DFT results

| crystal | symmetry | method | onset of direct absorption at 1 per μm [eV] | computed onset above band gap [eV] | onset of direct absorption at 10 per μm [eV] | direct absorption at 589 nm [per μm] | efficiency of an ideal solar cell 0.5 μm thick by direct absorption [%] |
|---|---|---|---|---|---|---|---|
| Cs2NaNpCl6 | I4/m | r²SCAN+rVV10 shifted to the HSE06 gap | 4.83 | 1.08 | 5.01 | 0.00 | 0.1 |
| BaIn2PaBr8 | P2/m, No. 10 | r²SCAN+rVV10 shifted to the HSE06 gap | 3.84 | 0.88 | 4.54 | 0.00 | 0.7 |
| CsHIF | Cm | r²SCAN+rVV10 shifted to the HSE06 gap | 5.40 | 0.12 | 6.12 | 0.00 | 0.0 |
| C9H6IN | P21/c, No. 14 | r²SCAN+rVV10 shifted to the HSE06 gap | 3.30 | 0.11 | 3.52 | 0.00 | 2.2 |
| C14H14O4 | P-1, No. 2 | r²SCAN+rVV10 shifted to the HSE06 gap | 3.56 | 0.08 | 3.64 | 0.00 | 1.0 |
| K2Mg2Se2S | C2/m, No. 12 | r²SCAN+rVV10 shifted to the HSE06 gap | 3.89 | 0.39 | 4.70 | 0.00 | 0.5 |
| KAg2YF6 | R3, No. 146 | r²SCAN shifted to the HSE06 gap | 4.99 | 0.73 | 7.71 | 0.00 | 0.0 |
| C15H12AgF3N4O3S | P-1, No. 2 | r²SCAN+rVV10 shifted to the HSE06 gap | 4.01 | 0.04 | 4.04 | 0.00 | 0.0 |
| C2H6Br3InSe | Pnma | r²SCAN+rVV10 shifted to the HSE06 gap | 4.29 | 0.01 | 4.48 | 0.00 | 0.0 |
| Ba2SrUO6 | R-3 | r²SCAN shifted to the HSE06 gap + SOC | 4.51 | 0.61 | 5.53 | 0.00 | 0.0 |
| FrLiF2 | C2/c | r²SCAN shifted to the HSE06 gap + SOC | 7.55 | 0.06 | 8.51 | 0.00 | 0.0 |
| AgNbO3 | R3c | r²SCAN shifted to the HSE06 gap | 3.56 | 0.08 | 3.81 | 0.00 | 1.0 |
| ZnCoF6 | P-31c | r²SCAN+U shifted to the HSE06 gap | 3.82 | 0.23 | 3.98 | 0.00 | 0.4 |
| La2Cu2O2SeS | P4mm, No. 99 | r²SCAN shifted to the HSE06 gap | 2.91 | 0.12 | 3.47 | 0.00 | 5.7 |
| C2H10Br2N4OS2 | P2/c, No. 13 | r²SCAN+rVV10 shifted to the HSE06 gap | 4.53 | 0.07 | 5.29 | 0.00 | 0.0 |
| Ni5(Se2O5)2(HSeO3)2Cl4 | C2/c, No. 15 | r²SCAN+U shifted to the HSE06 gap | 4.51 | 0.31 | 5.07 | 0.00 | 0.0 |
| BaPbHgO2I2 | Cm, No. 8 | r²SCAN+rVV10 shifted to the HSE06 gap | 3.46 | 0.06 | 3.82 | 0.00 | 1.3 |
| CeB4O6(OH)2Cl | Cc | r²SCAN+U shifted to the HSE06 gap | 6.94 | 2.16 | 7.82 | 0.00 | 0.0 |
| C9H9BrCuN5 | P-1 | r²SCAN+rVV10 shifted to the HSE06 gap | 3.87 | 0.28 | 4.61 | 0.00 | 0.3 |
| C16H16N6O8 | C2, No. 5 | r²SCAN+rVV10 shifted to the HSE06 gap | 4.26 | 0.03 | 4.55 | 0.00 | 0.0 |
| Rb3InI4 | Cmmm, No. 65 | r²SCAN+rVV10 shifted to the HSE06 gap | 3.72 | 0.04 | 4.13 | 0.00 | 0.5 |
| K5Li2EuF10 | Pnma, No. 62 | r²SCAN shifted to the HSE06 gap | 6.22 | 1.12 | 11.33 | 0.00 | 0.0 |
| ytterbium(II) bromide | Pbca, No. 61 | r²SCAN+rVV10 shifted to the HSE06 gap | 3.70 | 0.39 | 3.82 | 0.00 | 0.9 |
| dolomite-type BaSn(BO3)2 | - | r²SCAN shifted to the HSE06 gap | 6.33 | 0.61 | 6.58 | 0.00 | 0.0 |
| K2CdZn2S4 | C2/m, No. 12 | r²SCAN shifted to the HSE06 gap | 3.57 | 0.65 | 4.26 | 0.00 | 0.9 |
| BaCa6V4O17 | R-3m | r²SCAN shifted to the HSE06 gap | 4.08 | 0.00 | 4.08 | 0.00 | 0.0 |
| CoFeAlO4 | P41 | r²SCAN+U shifted to the HSE06 gap | 2.97 | 0.09 | 3.35 | 0.00 | 4.8 |
| RaBeSiO4 | Cm, No. 8 | r²SCAN shifted to the HSE06 gap | 7.09 | 1.30 | 7.58 | 0.00 | 0.0 |
| CuScF5 | C2/c, No. 15 | r²SCAN shifted to the HSE06 gap | 5.22 | 0.06 | 6.22 | 0.00 | 0.0 |
| CsFeBr4 | Pnma, No. 62 | r²SCAN+U+rVV10 shifted to the HSE06 gap | 3.13 | 0.05 | 3.29 | 0.00 | 3.3 |
| CeHgV2O8 | I-4m2 | r²SCAN shifted to the HSE06 gap | 3.19 | 0.02 | 3.25 | 0.00 | 2.8 |
| KTlTiF6 | P312, No. 149 | r²SCAN shifted to the HSE06 gap | 5.41 | 0.14 | 5.60 | 0.00 | 0.0 |